Computed values

ordered Hf0.5Zr0.25Ti0.25O2 (space group P-42m, No. 111), neutral vacant Hf site (Va_{Hf}), periodic cell with 24 atoms by PBEsol -> calculated widest gap near the Fermi level 3.005 eV, calculated gap between filled and empty levels 0.000 eV
C8NbSi4Zr3 (space group Pm, No. 6) by r²SCAN-L -> density of states within about 0.4 eV of the Fermi level 0.227 states/eV per atom
ordered Cd0.25Zn0.75Te (space group Pmm2, No. 25) by mTASK -> hole mass (harmonic mean over directions) 0.261 m_e
HfTaW2Si2 (space group Fmm2), neutral Hf vacancy, 36-atom cell by r²SCAN+SOC -> density of states within about 0.4 eV of the Fermi level 0.582 states/eV per atom